First-principles data

With RPBE//rev-vdW-DF2, we obtain for the reaction SiH4* + F* → SiH3* + HF* on Si-terminated tetragonal MoSi2(112) precovered with 9.7 F per nm² (cell cross-section 1.24 nm^2) (remark: not checked against measurements; the surface itself rearranges; may include a further rebuilding of the surface) a ΔE_rxn (species adsorbed separately) of 0.69 eV.
With RPBE//rev-vdW-DF2, we obtain for the reaction Ni(tmeda)Cl2* → Ni(CH3N(CH3)CH2CHN(CH3)CH3)Cl2* + H* on Ni(111) (tmeda: tetramethylethylenediamine) (remark: may be bound too weakly, as this method favours another spin; the barrier may be far too high, as the path may not begin at the reactant's lowest pose; it probably has a faster way to split; only an estimate, as no saddle converged) a forward activation barrier from the adsorbed reactant of 2.15 eV and a transition-state energy relative to the gas-phase reactant of 1.95 eV.